| compound | symmetry | theory | result |
|---|---|---|---|
| CuLiF₂ | R3̄m, rhombohedral | r2SCAN | Cu–F nearest-neighbor distance 1.82 Å; Li–F nearest-neighbor distance 1.98 Å |
| KNa4H5 | C2/m | r2SCAN | enthalpy of formation -0.26 eV per atom |